First-principles data

We ran r2SCAN+rVV10 on LaAu5 (space group P6/mmm) and found that its formation energy is -0.47 eV atom⁻¹. We ran PBEsol, for the best-conducting or the mean polarisation on ordered SrCd0.5Zn1.5 (space group P-6m2) (wavelength: 555, thickness: 10) and found that its lowest plasmon energy for the most conductive or the average polarisation is 10.22 eV. We ran rev-vdW-DF2 on LiBeAs (space group P4/nmm) and found that its formation energy is -0.52 eV atom⁻¹. When LiBa(CO3)F (space group P-6) is calculated with r2SCAN+rVV10, the ρ_calc is 4.13 g/cm^3, the energy above the lowest-energy combination of other phases is 43 meV/atom and the atomisation energy per atom is 5.65 eV atom⁻¹.